Calculated properties

r²SCAN+rVV10 gives CsGaS3 (space group P21/c) a rms displacement along one axis at 0 K (Cs) of 0.054 Å, a rms displacement along one axis at 0 K (Ga) of 0.048 Å and a rms displacement along one axis at 0 K (S) of 0.061 Å.
r²SCAN+rVV10 predicts that KCdAs (space group No. 129) has a rms displacement along one axis at 0 K (K) of 0.063 Å, a rms displacement along one axis at 0 K (Cd) of 0.044 Å and a rms displacement along one axis at 0 K (As) of 0.046 Å.
DFT-r2SCAN gives La3Ru (space group No. 62) a rms displacement along one axis at 0 K (La) of 0.044 Å and a rms displacement along one axis at 0 K (Ru) of 0.052 Å.
DFT-r2SCAN gives Heusler Pd2MnAl (space group Fm-3m) a rms displacement along one axis at 0 K (Pd) of 0.040 Å, a rms displacement along one axis at 0 K (Mn) of 0.043 Å and a rms displacement along one axis at 0 K (Al) of 0.053 Å.
r²SCAN+rVV10 predicts that Ga4SbAs3 (space group No. 215) has a rms displacement along one axis at 0 K (Ga) of 0.044 Å, a rms displacement along one axis at 0 K (Sb) of 0.037 Å and a rms displacement along one axis at 0 K (As) of 0.041 Å.
r²SCAN+U predicts that CrSb3(PO4)6 (space group R3) has a rms displacement along one axis at 0 K (Cr) of 0.037 Å, a rms displacement along one axis at 0 K (Sb) of 0.029 Å, a rms displacement along one axis at 0 K (P) of 0.038 Å and a rms displacement along one axis at 0 K (O) of 0.059 Å.
r²SCAN+rVV10 predicts that EuIBr (space group Pnma) has a rms displacement along one axis at 0 K (Eu) of 0.042 Å, a rms displacement along one axis at 0 K (I) of 0.044 Å and a rms displacement along one axis at 0 K (Br) of 0.047 Å.
r²SCAN+U predicts that CoCO3 (space group No. 62) has a rms displacement along one axis at 0 K (Co) of 0.042 Å, a rms displacement along one axis at 0 K (C) of 0.049 Å and a rms displacement along one axis at 0 K (O) of 0.057 Å.
r²SCAN+rVV10 gives In2S (space group No. 157) a rms displacement along one axis at 0 K (In) of 0.051 Å and a rms displacement along one axis at 0 K (S) of 0.063 Å.
DFT-r2SCAN gives BaMg2Hf2O7 (space group I4/mmm) a rms displacement along one axis at 0 K (Ba) of 0.038 Å, a rms displacement along one axis at 0 K (Mg) of 0.050 Å, a rms displacement along one axis at 0 K (Hf) of 0.027 Å and a rms displacement along one axis at 0 K (O) of 0.057 Å.
r²SCAN+rVV10 predicts that NH4I (space group P4/nmm) has a rms displacement along one axis at 0 K (N) of 0.084 Å, a rms displacement along one axis at 0 K (H) of 0.159 Å and a rms displacement along one axis at 0 K (I) of 0.050 Å.
DFT-r2SCAN gives La2ZnPdO6 (space group No. 14) a rms displacement along one axis at 0 K (La) of 0.034 Å, a rms displacement along one axis at 0 K (Zn) of 0.040 Å, a rms displacement along one axis at 0 K (Pd) of 0.029 Å and a rms displacement along one axis at 0 K (O) of 0.058 Å.
DFT-r2SCAN gives Sr4MgSi2N6 (space group No. 70) a rms displacement along one axis at 0 K (Sr) of 0.041 Å, a rms displacement along one axis at 0 K (Mg) of 0.052 Å, a rms displacement along one axis at 0 K (Si) of 0.041 Å and a rms displacement along one axis at 0 K (N) of 0.058 Å.
DFT-r2SCAN gives anatase HfO2 (space group No. 141) a rms displacement along one axis at 0 K (Hf) of 0.027 Å and a rms displacement along one axis at 0 K (O) of 0.056 Å.
r²SCAN+U gives BaFe2(SeO3)4 (space group No. 13) a rms displacement along one axis at 0 K (Ba) of 0.042 Å, a rms displacement along one axis at 0 K (Fe) of 0.042 Å, a rms displacement along one axis at 0 K (Se) of 0.040 Å and a rms displacement along one axis at 0 K (O) of 0.063 Å.
DFT-r2SCAN predicts that ZrTiN (space group No. 59) has a rms displacement along one axis at 0 K (Zr) of 0.036 Å, a rms displacement along one axis at 0 K (Ti) of 0.038 Å and a rms displacement along one axis at 0 K (N) of 0.051 Å.